DFT results

GaAlB2P4 [Pmm2]
functional: rVV10
lowest optical phonon at the zone centre (negative if imaginary): -128.6 cm⁻¹

HgZnSe2 [P-3m1]
functional: rev-vdW-DF2
remark: doubtful: the gap is so narrow that the bands may be inverted
mean electron effective mass: 0.06 electron masses

HfO3SZr [Pmm2], keeping the HfZrO3Se lattice
functional: DFT (PBEsol)
shear modulus (Hill average): 25.84 GPa
Young's modulus (Hill average): 64.27 GPa
Poisson's ratio (Hill average): 0.244
longitudinal speed of sound in a polycrystal: 3.503 km/s
transverse speed of sound in a polycrystal: 2.038 km/s

Cu6ZnGe [P-6m2], +1% uniaxial strain along [0001]
functional: DFT (PBEsol)
volume: 12 Å³ per atom

Al2GaIn5Se8 [C2]
functional: DFT (r2SCAN)
formation energy: -0.7 eV per atom

MgPb2Se2Te [P-3m1], ε_[0001] = +2.4%, uniaxial
functional: DFT (PBEsol)
lowest optical phonon at the zone centre (negative if imaginary): 49.98 cm⁻¹

Ga2SeTe, nanosheet, uniaxial ε = +3% along the shortest lattice translation
functional: hybrid DFT (HSE06)
remark: doubtful
electron affinity: 4.3 eV

Ba3HfO5 [I4/mcm]
functional: DFT (PBE)
volume: 19 Å³ per atom